DFT results

Within DFT-HSE06, the Tl2Se3(010) surface (space group C2/c) (6.3 Å film) is found to have an electron affinity of 3.5 eV. Within DFT-HSE06, the Sn2PbS3(11-20) surface (space group P-3m1) (4.1 Å film) is found to have an E_vac − E_VBM of 5.2 eV. Within DFT-HSE06, S substituting for O in Fr2WOCl5 (space group I4mm) (1 in 4) is found to have an electronic DOS in a window of about ±0.4 eV centered on the Fermi energy of 0.293 states/eV per atom. Within DFT-r2SCAN, Si-site Sb (Sb_Si) in YMg2Si2 (space group P2/m) (1 in 12) is found to have an electronic DOS in a window of about ±0.4 eV centered on the Fermi energy of 0.323 states/eV per atom. the AlGaAsSb(010) surface (space group Pmc2_1) (14.4 Å film) was studied in DFT-HSE06, where its calculated E_gap equals 0.9 eV. the Ga4NiRu2La(10-10) surface (space group R-3m) (6.0 Å film) was studied in DFT-PBEsol, where its electronic DOS in a window of about ±0.2 eV centered on the Fermi energy equals 0.703 states/eV per atom. Within DFT-r2SCAN, I substituting for Se in a sheet of Sn2S3Se (1 in 6) (remark: doubtful) is found to have a work function Φ of 5.0 eV. P-site As (As_P) in SnZn2SiP4 (space group I-4) (1 in 16) was studied in PET-MAD-S 1.6 (machine-learned potential), where its ΔE_sub equals 0.2 eV. InAg8Au2 (space group C2/m) was studied in SevenNet-0 (machine-learned potential) (remark: without LO-TO splitting), where its ω_max(Γ) equals 125 cm^-1. Pd5Fe2 (space group C2/c) was studied in DFT-HSE06 (remark: doubtful: the cells may be in different spin or electronic states, so their differences needn't come from the stated change), where its magnetic moment equals 1.2 μB/atom. Within PBEsol+DMFT, Nb3MoCo2Cu2 (space group P4mm) is found to have a maximum PM-phase persistent d-shell moment of 0.336 μB, a max. d-shell μ_inst of 1.780 μB and a ratio of the quasiparticle effective mass to the band mass of 1.348. Te substituting for B in AlB2-type TaB2 (space group P6/mmm) (1 in 16) was studied in PET-OMat-S (machine-learned potential), where its ΔE_sub equals 10.2 eV. A neutral Ca vacancy (V_Ca) in ZnCaSi2N4 (space group I-4) (40-atom cell) was studied in DFT-r2SCAN, where its calculated largest gap near E_F equals 2.862 eV and its calculated gap between the highest occupied and lowest unoccupied levels equals 0.000 eV. ZnRhHf2 (space group P4/mmm) was studied in DFT-PBEsol, where its volume per atom equals 17 Å³/atom. Within r2SCAN+SOC, InGa4P2Sb3 (space group Cm) is found to have an electronic DOS in a window of about ±0.4 eV centered on the Fermi energy of 0.027 states/eV per atom. Within M08-HX, HgCu2SiTe3S (space group Cm) is found to have a calculated E_gap of 3.3 eV. Within DFT-PBEsol, a neutral Rb vacancy (V_Rb) (site 2 of 2) in InTlRb2O4 (space group P2/m) (32-atom cell, from the pure elements) is found to have a formation energy E_f of 2.8 eV. Se-site As (As_Se) in Tl2MgSiSe4 (space group I-42m) (1 in 16) was studied in DFT-HSE06 (remark: doubtful: it includes the strain energy of another functional's geometry), where its ΔE_sub equals 2.3 eV. MnCrO2F2 (space group Cmmm) was studied in r2SCAN+rVV10, where its magnetic moment equals 1.2 μB/atom. Within r2SCAN+D3(BJ), Mo2VTaO11 (space group R3m) is found to have a calculated E_gap of 1.6 eV. Within DFT-r2SCAN, Y-site Cd (Cd_Y) in hexagonal Y2O3 (space group P-3m1) (1 in 18) is found to have a net spin magnetization integrated over the cell of 1 μB and a largest local magnetic moment (spin contribution) of 0.140 μB. Within DFT-HSE06, Al3In2Sc3N8 (space group P3m1) is found to have a calculated largest gap near E_F of 2.430 eV and a calculated gap between the highest occupied and lowest unoccupied levels of 2.430 eV. Within MACE-MPA-0 (machine-learned potential), a neutral I vacancy (V_I) (site 3 of 3) in CuI3 (space group P-1) (32-atom cell, Cu-rich) (remark: doubtful: it relaxed to a cell whose proportions differ from the given one's by over 8%) is found to have a formation energy E_f of -0.1 eV. Within DFT-PBEsol, the (100) surface of NbNi2Si2 (space group I4/mmm) (3.6 Å film) is found to have a surface energy σ of 2.5 J/m^2. Within HISS, CuAgLi4 (space group Amm2) is found to have an electronic DOS in a window of about ±0.4 eV centered on the Fermi energy of 0.286 states/eV per atom. Within DFT-HSE06, NbVW2O10 (space group C2) (remark: doubtful) is found to have a calculated E_gap of 1.4 eV. Within r2SCAN+rVV10, the Sn2Al2GaRhSc3(010) surface (space group Amm2) (12.0 Å film) is found to have a work function Φ of 3.8 eV. Within DSH, Al2InPSb2 (space group Imm2) is found to have a calculated E_gap of 1.6 eV. the Sn2CaTe3(010) surface (space group Immm) (9.4 Å film) was studied in DFT-r2SCAN, where its electron affinity equals 3.5 eV. BeMn5Te6 (space group Cm) was studied in MACE-MPA-0 (machine-learned potential) (remark: not the ground state), where its volume per atom equals 31 Å³/atom. Cu-site Li (Li_Cu) in CuCa4 (space group Cc) (1 in 6) was studied in DFT-r2SCAN, where its ΔE_sub equals 0.0 eV. RbNaCdO2 (space group C2/c) was studied in MACE-MPA-0 (machine-learned potential), where its lowest zone-center optical phonon frequency (negative if imaginary) equals 27.51 cm^-1.